{"formula": "clean (010)-oriented α-MoO3 slab", "case": "ligand transfer O* + SO2Cl2 → O-SO2Cl* + Cl*, which hands Cl to a top Mo atom (originally bonded to 6 O), A = 1.29 nm² per surface cell", "xc": "r2SCAN+rVV10", "remark": "the slab may be too thin", "chlorine-molybdenum distance in the transition-state geometry, for the bond that forms [Å]": 2.53, "sulfur-oxygen distance in the transition-state geometry, for the bond that forms [Å]": 1.93, "S-Cl separation at the saddle point (bond broken in the reaction) [Å]": 2.62, "ω_imag at the TS, lower bound on its absolute value [1/cm]": 216}